First-principles data

compound & case & theory & remark & result \\
\hline
α-cristobalite SiO2(101) slab with single (Q3) silanols at a coverage of 4.9 nm⁻² & surface O atom (bonded to H and Si, and to La of the adsorbate; 0.1 Å above the adsorbate-free surface's top heavy atom) beside the adsorbed product of the step La-O-H* + HfCl4 → La-O-HfCl3* + HCl (earlier: LaCp3 binds at O-H and loses Cp as CpH, then H2O replaces the grafted group's Cp with OH, releasing CpH (twice)), areal coverage of 0.61 per square nanometer & HSE06 ΔSCF on r²SCAN+rVV10 geometries & its lab check passed, but had no case like this; the product may have lower forms & core-level O 1s binding energy (from the vacuum level of the adsorbate-free surface, calibrated to one measured line) 539.13 eV; core-level O 1s binding-energy shift (relative to the substrate's own line) 1.18 eV \\
low-density amorphous InGaZnO4 (5.24 g/cm³) & Zn atom (bonded to 4 O; 3.30 Å from the defect) at interstitial H (charge +1; as a hydroxyl; nearest metals Ga at 2.5 Å, Zn at 2.7 Å, In at 2.9 Å, Ga at 3.0 Å and In at 3.0 Å) & DFT-r2SCAN & such values missed their lab check; a learned potential made the glass & quadrupole coupling C_Q of ⁶⁷Zn -24.5 MHz; field-gradient asymmetry η 0.15 \\